Simulation summary

Q: What does DFT-HSE06 give for a slab model of the (100) surface of indium phosphide (about 14 Å thick)?
A: The calculated smallest direct gap is 1.842 eV.

Task: estimate the DFT-PBEsol result for a (10-10) slab of Mg3CuAl3Ge2 (P-62m, No. 189) (5.8 Å film).
Answer: surface energy 1.03 J/m²